Computed values

| crystal | space group | theory | remark | energy of mixing ΔE_mix (reference states: Rb₂PbCd₂Se₄ and Cs₂PbCd₂Se₄, both in space group C2/m) [meV per atom] |
|---|---|---|---|---|
| CsRbPbCd2Se4 | Cm | DFT (LDA) | doubtful: it includes the strain energy of another functional's geometry | 1.969 |